First-principles data

DFT (r2SCAN) predicts that an In atom (bonded to 5 O at 2.06 to 2.45 Å) in amorphous InGaZnO4 (cooled at 3 K/ps) (defect-free, quenched sample 4) (remark: such values missed their lab check, which had only other elements; a learned potential made the glass) has a C_Q(¹¹⁵In) of 295 MHz and a quadrupolar asymmetry parameter ηQ of 0.23.